DFT results

At the PBE0-D3(BJ) level, gaseous InCl2(NiPr2) shows a dipole moment of 4.14 D, a HOMO energy of -6.61 eV, a calculated HOMO-LUMO gap of 4.81 eV, a zero-point energy of 515.9 kJ/mol, a standard entropy at 298 K of 513 J/(mol K) and a harmonic wavenumber of the strongest infrared band of 3121 cm-1.
According to harmonic transition-state theory on rev-vdW-DF2, Al(CH3)2F* dissociation to Al(CH3)2* + F* at the (321) surface of molybdenum (remark: this method missed its lab check on barriers) has a log10 of the forward rate constant in s⁻¹ (200 °C) of 11.5, a log10 of the forward rate constant in s⁻¹ (300 °C) of 11.8, a log10 of the forward rate constant in s⁻¹ (400 °C) of 12.0, a log10 of the backward rate constant in s⁻¹ (300 °C, per site at unit coverages) of 8.1 and a log10 of the reaction probability per collision from the gas (300 °C) of 0.0.
At the r2SCAN meta-GGA level, ZnO (space group P63mc) doped with 1.2×10²¹ cm⁻³ Zr (2.78% of the Zn sublattice) (periodic array of neutral dopants, at the undoped r2SCAN lattice, no spin-orbit coupling) (remark: not checked against measurements) shows a Fermi level above the conduction band edge (undoped host with as many electrons in rigid bands) of 1.677 eV and a density of states at the Fermi level (undoped host with as many electrons in rigid bands) of 3.1e+21 per eV per cm³.
According to transition-state theory on ωB97M-V//r2SCAN+rVV10, the etch step (*Si)2(*SiH)Si(OH) + HF(g) + HF(g) → (*Si)(*SiH)SiF(OH) + *SiH + HF(g) (HF breaking the Si-Si back bond, with a second HF as the proton's relay) on OH/H-terminated Si(100)-(2×1), one OH and one H per dimer, with the OH groups all on one side of the row (1.18 nm² cell) (remark: r2SCAN+rVV10 missed its lab check on barriers) has a log10 of the rate constant of crossing the barrier in s⁻¹ (from the adsorbed state, 25 °C) of -14.6, a log10 of the rate constant of crossing the barrier in s⁻¹ (from the adsorbed state, 250 °C) of -2.6 and a log10 of the rate constant of crossing the barrier in s⁻¹ (from the adsorbed state, 600 °C) of 3.9.
According to r2SCAN+rVV10, tetragonal P42/nmc Hf0.5Zr0.5O2 with Y substituting 6.25% of the cation sites and charge-compensating vacancies on 1.56% of the O sites (clamped to the polar phase's (111) plane at -1% biaxial strain, in its own lowest orientation, one quasi-random Hf15Zr15Y2O63 cell) (remark: the tetragonal cell is distorted, and is tetragonal only on average) has a mean Born effective charge of Y of 3.98 e, a mean Born effective charge of Hf of 5.24 e, a mean Born effective charge of Zr of 5.37 e and a mean Born effective charge of O of -2.65 e.
At the ωB97M-V/C-PCM//B3LYP-D4 level, the aqueous cleavage of the Si-O bond of Si(CH2SiH3)(OH)2-OSiH3 (a cluster model of a low-k film or a silane's monolayer) by water (3 further explicit waters, in pure water, associative path) (remark: this method missed its lab check; in ωB97M-V/SMD it lies below a neighboring minimum, so is no barrier from that side) shows a Gibbs energy of the first transition state relative to the separated reactants (Si-O forms and 2 H transfers, 25 °C) of 106.1 kJ/mol and a Gibbs energy of the second transition state relative to the separated reactants (Si-O breaks and H transfer, 25 °C) of 103.6 kJ/mol.
According to RPBE on rescaled r2SCAN geometries, a freestanding 0.77 nm (100) film of Ir [Fm-3m] (4 atomic layers, with 6.7 F atoms/nm² adsorbed in an ordered layer on the top face) has a density of states at the Fermi level (per atom of the conductor) of 1.43 states/(eV atom).
At the HSE06 hybrid DFT level, V_O in TiN(111)/a-HfO2/TiN(111) with 5.2×10¹⁴ cm⁻² extra O (3.6 Å from the electrode's outer plane at interface 1, in the amorphous HfO2, at a site bonded to 4 Hf, 8.6×10¹³ per cm²) (remark: one site in one model; includes a wider rearrangement of the stack; includes a false magnetism of the electrode; only its sign was checked against measurements) shows a shift of the electron barrier (positive if the effective work function rises) of -0.04 eV.
According to r2SCAN meta-GGA, interstitial O in amorphous InGaZnO4 (at a site where it rests at charge 0 as a peroxide ion, with O bonded to Ga at 1.91 Å, Ga at 2.08 Å, and O bonded to Zn at 2.00 Å, In at 2.17 Å, Fermi level at the conduction band minimum, against ½O2) (remark: a learned potential made the glass; not checked against measurements, and a related check on crystals missed; one site in one model) has a formation energy (charge 0) of 0.87 eV.
According to r2SCAN+rVV10, a surface Zn atom (bonded to 4 S; 2.0 Å below the surface's top heavy atom; one of 6 alike) of zinc-blende ZnS(110), with one H2S for each top Zn, a third of them split into SH and H (remark: the surface is metastable, as it has a lower form) has a shortest bond length Zn-S of 2.29 Å and a longest bond length Zn-S of 2.45 Å.
At the transition-state theory on rev-vdW-DF2 on r2SCAN+rVV10 geometries level, one helium atom on suspended monolayer 1H-MoS2 with a single top-side sulfur vacancy (remark: not checked against measurements; rough, by a factor of ten or more; no tunnelling) shows a log10 of the rate of crossing the barrier through the sheet in s⁻¹ (per opening, from the gas at 1 bar, 25 °C) of -80.7 and a log10 of the rate of crossing the barrier through the sheet in s⁻¹ (per opening, from the gas at 1 bar, 400 °C) of -32.0.
According to ωB97M-V//ωB97X-D3(BJ), MoOCl3 + SiH4 → MoH(SiH3O)Cl3 (addition, gas phase) has a Eckart tunneling factor at the highest transition state (100 °C) of 1.1, a Eckart tunneling factor at the highest transition state (200 °C) of 1.1, a Eckart tunneling factor at the highest transition state (300 °C) of 1 and a Eckart tunneling factor at the highest transition state (400 °C) of 1.